Calculated properties

Crystal; Symmetry; Theory; Degree of spin polarization of the current [%]
Pu2Tl3Br8; C2/m; r2SCAN+U; 100
MnRb2Se3; Cmcm; r2SCAN+rVV10; 100
HfMnKS3; Cmcm; r2SCAN; -100
CoSr2O4; Pmmn; r2SCAN+U; 100